DFT results

According to PBE, the trigonal Al1 Ga1 N1 P1(11$\bar{2}$0) surface (P3m1) (5.3 Å thick layer) has a calculated band-gap energy of 1.08 eV.
According to LDA, the trigonal B1 Ga1 N2(11$\bar{2}$0) surface (P3m1) (7.2 Å thick layer) has a calculated band-gap energy of 2.04 eV.
According to r2SCAN, trigonal Pt1 S2 (P$\bar{3}$m1) (remark: doubtful: so small a gap may close between the k-points) has a calculated band-gap energy of 0.09 eV. In experiments on it, the band gap is 0.95 eV.
At the PBEsol level, the (110) surface of MnCoB4 (Pmm2) (9.4 Å film) (remark: doubtful) shows an electronic density of states near the Fermi level (within about 0.2 eV) of 0.391 states/eV per atom.